4H-SiC (P6₃mc), Mo in an interstitial position, 4H polytype, charge +3, spin 3/2, about C3v symmetry, nucleus: Si with 4 C at 1.84 to 1.99 Å and 1 Mo at 2.55 Å, 2.55 Å from the atom with the most spin, mean of 3 alike by HSE06 (remark: the ground state is unsure) => spin-up minus spin-down electron count in the atom's Voronoi cell 0.026 electrons, net s-electron spin within the atom's projector augmented-wave sphere -0.002 electrons, integrated p spin density inside the atomic PAW sphere -0.008 electrons, d-orbital spin population in the atom's PAW sphere 0.016 electrons
β-Si₃N₄(10-10) with NH₂ and NH coverages of 4.5 and 4.5 nm⁻², etch step (*N)Si(OH)3 + H2O(g) → *NH + Si(OH)4(g) (H2O breaking the last Si-N back bond, with a neighbouring group of the surface as the proton's relay; once the site has reacted with 2 H2O; the site also has a dative bond to *NH2), 1.32 nm² slab model by HSE06-D3(BJ)//r2SCAN+rVV10 => theoretical E_gap (thin slab, incl. surface states, before reaction) 4.69 eV, E_HOMO − E_vac of the slab before reaction -5.67 eV, LUMO level of the slab before the etch step (E_vac = 0) -0.98 eV
reactant complex of the gas-phase protolysis SiH(N(CH3)2)3 + HCOOH → Si(N(CH3)2)3(OCHO) + H2, singlet state by ωB97M-V//ωB97X-D3(BJ) (remark: not checked against measurements) => enthalpy minus the summed enthalpies of the isolated reactants, all at 298 K -41.3 kJ/mol
a bilayer of GaSe-type GaInS2 (S-Ga-In-S from the bottom) on HfSe2 in AbC BccB stacking, sites lettered from the bottom, anions in capitals, strained to a common lattice by rev-vdW-DF2 (remark: not checked against measurements) => out-of-plane potential difference (top minus bottom, in vacuum) -360.5 mV, frequency of the shearing vibration between rigid layers 11.0 cm⁻¹, ω_LBM (rigid layers) 27.5 cm⁻¹
hydroxylated (0001) surface of hexagonal La₂O₃ with 10.0 OH groups per nm², C atom (bonded to O and 2 C, and to O of the surface) of intact adsorbed acetylacetone (enol), coverage = 0.83/nm2 by r2SCAN+rVV10 (remark: one of several forms of this termination; the surface is metastable, as it has a lower form; at best metastable, as a reacted form is lower; a bond of the surface opens) => carbon–oxygen bond length 1.45 Å, shortest C–C bond length 1.52 Å, maximum bond distance r_max(C–C) 1.53 Å, interatomic distance of the C-O bond (adsorbate to substrate) 1.40 Å, Δz above the uppermost heavy atom of the adsorbate-free surface 0.9 Å
Na on Ni's site in amorphous Ni50Zr50, mean over sites by RPBE on r2SCAN geometries (remark: not checked against measurements; a learned potential made the glass; only 2 sites gave a value) => substitutional energy with respect to bulk sodium and bulk nickel 3.30 eV
Si(100)-(2×1) surface with all dimers doubly occupied by H (one per dimer atom), one impact of a neutral 15 eV Ar atom, normal incidence, impact parameter 1.92 Å to Si (1.2 Å below the top) and 0.14 Å to another Si (2.5 Å below the top), slab at 0 K by r2SCAN molecular dynamics (remark: not checked against measurements; one trajectory, not a mean) => N_broken (slab bonds, final) 0.00
the gas-phase dissociation SiF3(hmds)⁻ → SiF2(hmds) + F⁻, hmds: bis(trimethylsilyl)amido by ωB97M-V//ωB97X-D3(BJ) (remark: not checked against measurements; the ion is at best metastable; a dipole-bound anion wouldn't show in this basis) => D(0 K) 2.95 eV
reaction Ru(tmm)(CO)3* → Ru(CH2C(CH)CH2)(CO)3* + H* on Al-terminated RuAl(100) precovered with 5.0 C2H5 per nm², 1.61 nm² cell, tmm: trimethylenemethane by RPBE//rev-vdW-DF2 (remark: the reactant is unbound in this method, so this means little) => activation energy from the adsorbed reactant 4.63 eV
amorphous form of In₂O₃, In atom (bonded to 7 O; 3.68 Å from the defect) at interstitial H (charge -1; as a hydroxyl; nearest metals In at 2.6 Å, In at 2.7 Å, In at 2.7 Å, In at 2.7 Å and In at 2.9 Å) by r2SCAN (remark: such values missed their lab check, which had only other elements; a learned potential made the glass; it may ionize in a larger cell; metals trap two of the electrons, and in HSE06 such forms are almost never as stable as charge +1) => ¹¹⁵In nuclear quadrupole coupling constant (C_Q) 149 MHz, quadrupolar asymmetry parameter ηQ 0.53
bare CoSi2(111), ending in a Si-Co-Si trilayer, ordered monolayer of the amine C18H39N (R-NH2 → RNH2*, R = octadecyl), grafting density 5.47 molecules/nm², 2 per simulation cell by BEEF-vdW on rev-vdW-DF2 geometries (remark: not checked against measurements; not every molecule is bonded to the surface) => reaction energy per molecule relative to the uncoated surface and gas-phase molecules (negative = favorable) 0.19 eV
bare Pnma-NiSi(010) (shortest cell edge along b), C atom (in CH3; bonded to 3 H, and to Si of the surface) of reacted Pt(MeCp)Me3 (split into C2H6Pt (on Ni and Si), C6H7 (on Ni and Si) and CH3 (on Si)), coverage = 0.89/nm2 by r2SCAN ΔSCF on r2SCAN+rVV10 geometries (remark: its lab check passed, but had no case like this; the thin slab distorts; the surface is metastable, as it has a lower form; other products may be lower) => BE(C 1s) relative to the Fermi edge with single-line experimental calibration 283.62 eV